DFT results

Calculations on Co₃Pd (Pmm2) with LDA yield a lattice constant a of 2.541 Å, a b of 4.031 Å and a unit-cell parameter c of 4.381 Å.
Calculations on 4H-ZnS (P63mc) with PBEsol yield a lattice constant a of 3.787 Å and a unit-cell parameter c of 12.40 Å. In the lab, it shows a = 3.82, c = 12.48 Å (4H).
With PBE, we obtain for lead on the gallium site in CuPt-ordered In₀.₅Ga₀.₅P (14.3% lead-substituted, +1.5% equibiaxial strain in (0001) ∥ cubic {111}) a lattice constant a of 4.114 Å, a unit-cell parameter c of 20.01 Å, an avg. dopant–NN distance (4 neighbors) of 2.742 Å and an atomic volume change ΔΩ/Ω0 of 1.128 %.
Calculations on As substituting for Si (next to 1 Ge and 3 Si) in Sn2Ge3Si3 (P3m1) (16.7% As) with PBEsol yield a lattice constant a of 4.144 Å, a unit-cell parameter c of 13.35 Å, an avg. dopant–NN distance (4 neighbors) of 2.468 Å and an atomic volume change ΔΩ/Ω0 of 1.450 %.
Calculations on Pb substituting for In (site 1 of 4) in In5Al3P7As (Cm) (10% Pb) with PBEsol yield a lattice constant a of 8.172 Å, a b of 8.166 Å, a unit-cell parameter c of 12.20 Å, an avg. dopant–NN distance (4 neighbors) of 2.696 Å and an atomic volume change ΔΩ/Ω0 of 1.177 %.
With PBEsol, we obtain for arsenic on the silicon site (next to 1 Pd, 5 Pt and 2 Si) in GePdPt₃Si₃ (Pm) (substitution level 1/12) a lattice constant a of 5.634 Å, a b of 3.612 Å, a unit-cell parameter c of 6.003 Å, an avg. dopant–NN distance (8 neighbors) of 2.697 Å and an atomic volume change ΔΩ/Ω0 of 0.970 %.
With PBEsol, we obtain for ordered Si₀.₅Ge₀.₅ (P3m1) a lattice constant a of 3.921 Å and a unit-cell parameter c of 12.87 Å.
With PBEsol, we obtain for ordered Ta₀.₂₅Nb₀.₇₅C (C2/m) a lattice constant a of 10.43 Å, a b of 3.145 Å, a unit-cell parameter c of 5.447 Å and a conventional unit-cell parameter β of 100.0 deg.
With PBE+D3(BJ), we obtain for bismuth on the antimony site in ISSb (Pnma) (substitution level 1/8) a lattice constant a of 8.430 Å, a b of 4.067 Å, a unit-cell parameter c of 10.13 Å, an avg. dopant–NN distance (3 neighbors) of 2.739 Å and an atomic volume change ΔΩ/Ω0 of 0.456 %.
With r2SCAN+D3(BJ), we obtain for N substituting for O in ZrO2 (P-3m1) (16.7% N) a lattice constant a of 3.291 Å, a unit-cell parameter c of 4.528 Å, an avg. dopant–NN distance (3 neighbors) of 2.193 Å and an atomic volume change ΔΩ/Ω0 of 0.670 %.
With PBE+D3(BJ), we obtain for phosphorus on the selenium site in S₅SeSn₃ (P3m1) (substitution level 1/4) a lattice constant a of 3.676 Å, a unit-cell parameter c of 17.73 Å, an avg. dopant–NN distance (3 neighbors) of 2.624 Å and an atomic volume change ΔΩ/Ω0 of -0.490 %.
With PBEsol, we obtain for boron on the carbon site (next to 3 Ti and 3 W) in C₄Ti₃W (R3̄m) (substitution level 1/16) a lattice constant a of 3.046 Å, a unit-cell parameter c of 29.95 Å, an avg. dopant–NN distance (6 neighbors) of 2.185 Å and an atomic volume change ΔΩ/Ω0 of 0.517 %.